Simulation summary

crystal  symmetry  functional  mean net atomic charge of Y from Bader analysis [e]  mean net atomic charge of As from Bader analysis [e]  mean net atomic charge of Te from Bader analysis [e]
As₄TeY₅  Immm  r2SCAN+rVV10  1.79  -1.88  -1.42